TaMo3S4Se4 in P3m1, +1% (0001) biaxial strain by GFN1-xTB (tight binding) (remark: doubtful: it relaxed to a cell whose proportions differ from the given one's by over 8%) → average volume per atom 19 Å³/atom
Si3Ge in P-4m2 by GFN1-xTB (tight binding) → average volume per atom 23 Å³/atom